Formula  Symmetry  System  Theory  Remark  Result
Pd2Al3  P-3m1  unsupported 0.44-nm-thick nanosheet with (10-10) faces, made, 4 atomic planes, top and bottom surfaces terminated by aluminum  DFT (r2SCAN)  this method missed its lab check on elements' work functions  workfunction ϕ 4.27 eV
adlayer of N(CH3)2 on the Al termination of Ni2Al3(10-11)  -  1.21 nm² of surface per periodic cell  rev-vdW-DF2  -  Φ at 0.8 adsorbates per nm² 3.48 eV; average Bader charge per adsorbate at a coverage of 0.8 nm⁻² -0.90 e; Φ at 1.7 adsorbates per nm² 3.15 eV; average Bader charge per adsorbate at a coverage of 1.7 nm⁻² -0.92 e; Φ at 2.5 adsorbates per nm² 2.97 eV; average Bader charge per adsorbate at a coverage of 2.5 nm⁻² -0.92 e
Al3Zr  I4/mmm  free-standing 0.79 nm diameter [110] nanowire, D023 structure, 16 atoms per repeat, as Al12Zr4  PBEsol on rescaled r2SCAN geometries  this method missed its lab check on elements' work functions; run without spin, though it may be magnetic  workfunction ϕ 3.98 eV
Re  P6_3/mmc  unsupported 0.45-nm-thick nanosheet with (0001) faces, made, number of atomic layers N = 2  PBEsol on rescaled r2SCAN geometries  this method missed its lab check on elements' work functions  workfunction ϕ 4.92 eV
acac overlayer on the mixed Al/Ru termination of RuAl(110)  -  1.77 nm² cell, acac: acetylacetonate  rev-vdW-DF2  -  Φ at 2.3 adsorbates per nm² 3.83 eV; average Bader charge per adsorbate at a coverage of 2.3 nm⁻² -1.73 e; Φ at 2.8 adsorbates per nm² 3.69 eV; average Bader charge per adsorbate at a coverage of 2.8 nm⁻² -1.66 e; Φ at 3.4 adsorbates per nm² 4.16 eV; average Bader charge per adsorbate at a coverage of 3.4 nm⁻² -1.51 e
S adsorbed on clean Ru(10-10), coverage 8.7 nm⁻²  -  simulation cell with a 0.92 nm² cross-section parallel to the surface  rev-vdW-DF2//r2SCAN+rVV10  r2SCAN+rVV10 missed its lab check on level shifts; r2SCAN+rVV10's magnetism here may be an artefact  electronic work function 5.31 eV; work function change relative to the unmodified surface 0.30 eV
Ru2Si  Pnma  isolated [010] wire in vacuum, 0.93 nm in diameter,, 21 atoms/cell, cell formula Ru14Si7  PBEsol on rescaled r2SCAN geometries  this method missed its lab check on elements' work functions  workfunction ϕ 4.55 eV
Ta2Si  I4/mcm  isolated [110] wire in vacuum, 0.84 nm in diameter,, 30 atoms/cell, cell formula Ta20Si10  DFT (r2SCAN)  this method missed its lab check on elements' work functions; partly reconstructed from the ideal cut; magnetic here, unlike the bulk, perhaps spuriously  workfunction ϕ 3.98 eV
restructured C54 TiSi2(001) with 3.8 N nm⁻² adsorbed on the initially bare surface  -  simulation cell with a 1.57 nm² cross-section parallel to the surface  RPBE//r2SCAN+rVV10  a rebuilt layer, which a real surface needn't reach  electronic work function 4.40 eV; work function change relative to the unmodified surface 0.10 eV
VSi2  P6222  free-standing 0.82 nm diameter [0001] nanowire, 27 atoms per repeat, as V9Si18  PBEsol on rescaled r2SCAN geometries  this method missed its lab check on elements' work functions  workfunction ϕ 4.35 eV
initially bare Ag(111), after adsorbing 4.6 H per nm²  -  0.86 nm² cell  rev-vdW-DF2//r2SCAN+rVV10  r2SCAN+rVV10 missed its lab check on level shifts  electronic work function 4.86 eV; work function change relative to the unmodified surface 0.12 eV
Ru2Al3  I4/mmm  isolated [110] wire in vacuum, 0.77 nm in diameter,, 15 atoms/cell, cell formula Al9Ru6  DFT (r2SCAN)  this method missed its lab check on elements' work functions  workfunction ϕ 4.19 eV
AuAl2  Fm-3m  isolated [100] wire in vacuum, 0.96 nm in diameter,, 24 atoms/cell, cell formula Al16Au8  RPBE on rescaled r2SCAN geometries  this method missed its lab check on elements' work functions  workfunction ϕ 4.32 eV
HfSi2  Cmcm  unsupported 1.82-nm-thick nanosheet with (001) faces, made, number of atomic layers N = 10  DFT (r2SCAN)  this method missed its lab check on elements' work functions  workfunction ϕ 4.37 eV